Within r²SCAN on r²SCAN+rVV10 geometries, a surface O atom (bonded to Hf, and to Sb of the adsorbate; accepting an H bond from O; level with the adsorbate-free surface's top heavy atom) beside the adsorbed product of the step O-H* + Sb(NMe2)3 → O-Sb(NMe2)2* + HNMe2 on hydroxylated m-HfO₂(1̄11) with terminal and bridging OH coverages of 2.3 and 2.3 nm⁻² (adsorption density 0.76 nm⁻²) (remark: the product may have lower forms; less sure, as electrons probably drifted into a level that the hole pulls down) is found to have a Bader charge on O in the core-hole state, including the charge of the hole of -0.77 e.
A complex of a Mg dopant on a Si site and the Na interstitial in α-quartz SiO₂ (defect charge of -1) was studied in r²SCAN, where its net atomic charge from Bader analysis for one O atom 1.6 Å from the center of the defect equals -1.61 e, its net atomic charge from Bader analysis for one O atom 1.7 Å from the center of the defect equals -1.60 e, its net atomic charge from Bader analysis for one O atom 1.9 Å from the center of the defect equals -1.60 e, its net atomic charge from Bader analysis for one Si atom 2.8 Å from the center of the defect equals 3.23 e, its net atomic charge from Bader analysis for one O atom 2.9 Å from the center of the defect equals -1.64 e and its net atomic charge from Bader analysis for one Si atom 2.9 Å from the center of the defect equals 3.23 e.